Calculated properties

At the HISS level, V_O defect in amorphous InGaZnO₄ generated with a cooling rate of 270 K/ps (sample #8, 168 atoms) (remark: a learned potential made the glass; not checked against measurements; corrected for the glass's own relaxation) shows an E_CBM − ε(+2/0), each charge state in its own ground-state site of 0.15 eV.